amorphous indium gallium zinc oxide with an atomic ratio of In:Ga:Zn = 3:2:1, Ga atom (neighbours O at 1.77, 1.85, 1.87 and 1.89 Å; nearest metal Zn at 2.78 Å; 3.78 Å from the defect) at interstitial H (charge +1; as a hydroxyl; nearest metals In at 2.4 Å, In at 2.6 Å, Ga at 2.6 Å, Ga at 2.6 Å and Zn at 2.7 Å); r²SCAN ΔSCF (remark: not checked against measurements; a learned potential made the glass; without the cell's charged background, about 0.2 eV higher per unit of positive charge); gallium 2p core-level binding energy minus its mean value in the film without defects: 0.34 eV
InGaZnO$_4$ (amorphous, low density, 5.53 g/cm³), Ga atom (neighbours O at 1.84, 1.86, 1.86 and 1.87 Å; nearest metal In at 3.01 Å; 2.39 Å from the defect) at interstitial H (charge +1; as a hydroxyl; nearest metals Ga at 2.4 Å, Ga at 2.5 Å, In at 2.7 Å, Ga at 2.8 Å and In at 3.5 Å); r²SCAN ΔSCF (remark: not checked against measurements; a learned potential made the glass; without the cell's charged background, about 0.2 eV higher per unit of positive charge); gallium 2p core-level binding energy minus its mean value in the film without defects: 0.39 eV
gallium nitride, O interstitial, charge -2, atom: Ga with 1 O at 1.89 Å and 4 N at 2.02 to 2.05 Å, 1.9 Å from the defect; r²SCAN ΔSCF (remark: such values missed their lab check, which had only other elements); Ga 2p core-level shift relative to the perfect crystal: -1.34 eV; initial-state contribution to the Ga 2p core-level shift relative to the perfect crystal: -1.40 eV; ΔE$_B$(Ga 2p) due to final-state effects (vs. the pristine host): 0.06 eV
β-gallium oxide (No. 12), vacancy–vacancy complex (Va$_\text{Ga}$–Va$_\text{O}$), charge -1, on the Ga site with 4 O at 1.84 to 1.87 Å, the Ga site with 4 O at 1.84 to 1.87 Å, the O site with 3 Ga at 1.84 to 1.94 Å and the Ga site with 4 O at 1.84 to 1.87 Å, atom: Ga with 6 O at 1.88 to 2.19 Å, part of the defect; PBEsol ΔSCF on r²SCAN geometries (remark: such values missed their lab check, which had only other elements); Ga 2p core-level binding energy shift relative to the average over Ga sites in the perfect crystal: -0.92 eV
gallium arsenide, vacant As site, charge -1, atom: Ga with 3 As at 2.49 to 2.70 Å and 1 Ga at 2.78 Å, 2.1 Å from the defect; PBEsol ΔSCF on r²SCAN geometries (remark: such values missed their lab check, which had only other elements; one k-point can split like atoms by about 0.3 eV); Ga 2p core-level shift relative to the perfect crystal: -0.48 eV
amorphous indium gallium zinc oxide with an atomic ratio of In:Ga:Zn = 1:3:2, Ga atom (with a share of the trapped electrons; neighbours O at 1.88, 1.89 and 1.90 Å; nearest metal Ga at 2.48 Å; 1.66 Å from the defect) at an O vacancy holding one H (charge -1; as H on metal; the missing O was bonded to 1 In and 2 Ga; nearest metals Ga at 1.5 Å, Ga at 1.7 Å, In at 2.7 Å, Zn at 3.1 Å and In at 3.5 Å); LAK ΔSCF on r²SCAN geometries (remark: not checked against measurements; a learned potential made the glass; metals trap two of the electrons, and in HSE06 such forms are almost never as stable as charge +1; without the cell's charged background, about 0.2 eV higher per unit of positive charge); gallium 2p core-level binding energy minus its mean value in the film without defects: -0.34 eV
amorphous gallium zinc oxide with an atomic Ga:Zn ratio of 1:2, Ga atom (neighbours O at 1.89, 1.96, 1.98 and 2.08 Å; H at 1.63 Å; nearest metal Ga at 2.96 Å; 1.63 Å from the defect) at an O vacancy holding one H (charge -1; as H on metal; the missing O was bonded to 1 Ga and 3 Zn; nearest metals Zn at 1.5 Å, Zn at 1.6 Å, Zn at 1.8 Å, Zn at 2.0 Å and Zn at 3.3 Å); r²SCAN ΔSCF (remark: not checked against measurements; a learned potential made the glass; metals trap two of the electrons, and in HSE06 such forms are almost never as stable as charge +1; without the cell's charged background, about 0.2 eV higher per unit of positive charge); gallium 2p core-level binding energy minus its mean value in the film without defects: 0.02 eV
amorphous indium gallium zinc oxide with an atomic ratio of In:Ga:Zn = 1:2:1, Ga atom (neighbours O at 1.79, 1.87, 1.89 and 2.01 Å; nearest metal Zn at 2.77 Å; 2.5 Å from the defect) at an O vacancy (charge +2; the missing O was bonded to 3 Ga; nearest metals Ga at 2.5 Å, Ga at 2.7 Å, Ga at 3.3 Å, Zn at 3.3 Å and Zn at 3.4 Å); LAK ΔSCF on r²SCAN geometries (remark: not checked against measurements; a learned potential made the glass; includes a lasting rearrangement of the glass; without the cell's charged background, about 0.2 eV higher per unit of positive charge); gallium 2p core-level binding energy minus its mean value in the film without defects: 0.97 eV